Computed values

[r2SCAN+rVV10] indium chromium oxide InCrO3 in #33, biaxially strained by +2.4% in the (100) plane: magnetization M = 0.60 μB per atom
[PBEsol] MgCePd intermetallic in #189: magnetization M = 0.25 μB per atom